DFT results

monoclinic Sc5S6 (space group C2/m), (010) facet, 5.4 Å thick film | PET-OMat-S (machine-learned potential) | surface energy: 1.45 J/m²
monoclinic Cu2HfS2Se (space group C2/m), (100) facet, 9.2 Å thick film | r2SCAN meta-GGA | surface energy: 0.34 J/m²
orthorhombic CdZn4S3Te2 (space group Imm2), (010) facet, 6.1 Å thick film | HSE06 hybrid DFT | surface energy: 0.35 J/m²
monoclinic ordered PbS0.75Se0.25 (space group P2_1/m), (001) facet, 11.9 Å thick film | DFT-LDA (remark: doubtful: it includes the strain energy of another functional's geometry) | surface energy: 0.28 J/m²
orthorhombic TiPdSi (space group Pnma), (110) facet, 8.0 Å thick film | HSE06 hybrid DFT (remark: doubtful: it includes the strain energy of another functional's geometry) | surface energy: 2.26 J/m²
monoclinic ordered ZnS0.25Se0.75 (space group Cm), (010) facet, 5.9 Å thick film | SevenNet-0 (machine-learned potential) | surface energy: 0.37 J/m²
rhombohedral Au4In2Sb (space group R-3m), (11-20) facet, 7.2 Å thick film | r2SCAN meta-GGA | surface energy: 0.52 J/m²
tetragonal HfZrNb2Sn2 (space group I4mm), (100) facet, 4.0 Å thick film | BLYP (remark: doubtful: it includes the strain energy of another functional's geometry) | surface energy: 1.36 J/m²
Ta2RuCoSi2 (space group R-3m), (11-20) surface, 5.9 Å film | r2SCAN meta-GGA | surface energy: 2.13 J/m²
cubic KSbF6 (space group Fm-3m), (001) facet, 9.0 Å thick film | DFT (PBEsol) | surface energy: 0.07 J/m²
cubic Ti6Ga2C (space group Fm-3m), (111) facet, 4.7 Å thick film | HISS (remark: doubtful: it includes the strain energy of another functional's geometry) | surface energy: 1.70 J/m²
rhombohedral PtPdAgB (space group R3m), (11-20) facet, 4.6 Å thick film | BLYP (remark: doubtful: it includes the strain energy of another functional's geometry) | surface energy: 0.94 J/m²
Mg2Cd2S3Te (space group R3m), (11-20) surface, 8.4 Å film | DFT (PBEsol) | surface energy: 0.39 J/m²
Zr6N5 (space group C2/m), (110) surface, 13.9 Å film | HSE06 hybrid DFT (remark: doubtful: it includes the strain energy of another functional's geometry) | surface energy: 2.33 J/m²
tetragonal NiCu4 (space group I4/m), (110) facet, 4.0 Å thick film | r2SCAN meta-GGA | surface energy: 1.98 J/m²
orthorhombic Pd4Ge (space group Cmmm), (100) facet, 8.0 Å thick film | rev-vdW-DF2 (remark: doubtful: it includes the strain energy of another functional's geometry) | surface energy: 1.47 J/m²
VMoTaO6 (space group P-421m), (101) surface, 8.3 Å film | MS1 (remark: doubtful: it includes the strain energy of another functional's geometry) | surface energy: 1.52 J/m²
monoclinic YAgS2 (space group C2), (100) facet, 6.6 Å thick film | DFT (PBEsol) | surface energy: 0.54 J/m²
hexagonal Ni5Al (space group P-62m), (10-10) facet, 11.2 Å thick film | MACE-MPA-0 (machine-learned potential) | surface energy: 2.88 J/m²
rhombohedral Ni3Ag3Sn2 (space group R-3m), (11-20) facet, 4.3 Å thick film | DFT (PBEsol) | surface energy: 1.08 J/m²
orthorhombic Zr2Co2Sn (space group Cmmm), (100) facet, 7.7 Å thick film | MACE-MPA-0 (machine-learned potential) | surface energy: 1.77 J/m²
triclinic Rh2Pd13 (space group P-1), (100) facet, 9.0 Å thick film | r2SCAN meta-GGA | surface energy: 1.90 J/m²
monoclinic Sc6N5 (space group C2/m), (110) facet, 4.5 Å thick film | HSE06 hybrid DFT (remark: doubtful: it includes the strain energy of another functional's geometry) | surface energy: 2.20 J/m²
tetragonal Sc4PdIn3 (space group P4/mmm), (110) facet, 7.0 Å thick film | DFT (PBEsol) | surface energy: 1.21 J/m²